Calculated properties

Compound & Space group & Case & Functional & Remark & Defect formation energy [eV] \\
\hline
tetragonal Ca$_{2}$Pt$_{4}$Ga$_{3}$Al & P$\bar{4}$m2, no. 115 & neutral native calcium interstitial, 30 atoms per supercell, pure elements as reference & r2SCAN+SOC & doubtful: it includes the strain energy of another functional's geometry & 3.02 \\
cubic Sr$_{4}$SbTe$_{3}$ & Pm$\bar{3}$m, no. 221 & neutral missing tellurium atom, 32 atoms per supercell, pure elements as reference & HSE & doubtful: it includes the strain energy of another functional's geometry & 1.41 \\
monoclinic In$_{4}$Ga$_{4}$SSe$_{7}$ & Cm, no. 8 & neutral sulfur on the indium site (site 3 of 4), 48 atoms per supercell, pure elements as reference & rVV10 & doubtful: it relaxed to a cell whose proportions differ from the given one's by over 8% & 1.88 \\
trigonal Mo$_{4}$S$_{7}$Te & P3m1, no. 156 & neutral missing sulfur atom (site 4 of 7), 36 atoms per supercell, pure elements as reference & rev-vdW-DF2 & doubtful: it includes the strain energy of another functional's geometry & 3.34 \\
Mg3Pd2AuGa3 & P-62m & neutral Mg-on-Pd antisite, 27-atom cell, from the pure elements & SevenNet-0 (machine-learned potential) & - & 1.48 \\
AuAg2 & I4/mmm & neutral Ag vacancy, 27-atom cell, Au-rich & HSE & doubtful: it includes the strain energy of another functional's geometry & 0.60 \\
Pd6AgBi & P4/mmm & neutral Bi vacancy, 32-atom cell, from the pure elements & HSE & doubtful: it includes the strain energy of another functional's geometry & 3.77 \\
monoclinic SnGeSi$_{2}$Se$_{8}$ & C2, no. 5 & neutral missing selenium atom (site 3 of 4), 48 atoms per supercell, pure elements as reference & GGA-PBEsol & - & 1.37 \\
orthorhombic Sc$_{2}$IrBiO$_{8}$ & Cmmm, no. 65 & neutral missing oxygen atom (next to 1 Bi, 1 Ir and 1 Sc), 24 atoms per supercell, pure elements as reference & GGA-PBEsol & not the ground state & 2.73 \\
tetragonal ScPd$_{5}$Sb & P4/mmm, no. 123 & neutral scandium on the antimony site, 28 atoms per supercell, pure elements as reference & GGA-PBEsol & - & 0.02 \\
rhombohedral Sr$_{2}$IrNi & R3m, no. 160 & neutral missing strontium atom (site 2 of 2), 28 atoms per supercell, pure elements as reference & SevenNet-l3i5 (machine-learned potential) & - & 2.20 \\
monoclinic TaWMo$_{2}$N$_{4}$ & C2, no. 5 & neutral missing molybdenum atom (site 2 of 2), 24 atoms per supercell, pure elements as reference & r²SCAN & - & -1.56 \\